DFT results

PET-OMat-S (machine-learned potential) gives Ga2AlPSb2 (space group I-4m2) a lowest optical phonon at the zone centre (negative if imaginary) of 58.21 cm⁻¹, a mean lattice thermal conductivity at 300 K of 16.90 W/(m K), a lattice thermal conductivity across the c axis at 300 K of 18.88 W/(m K) and a mean lattice thermal conductivity at 300 K with a single isotope of each element of 17.24 W/(m K).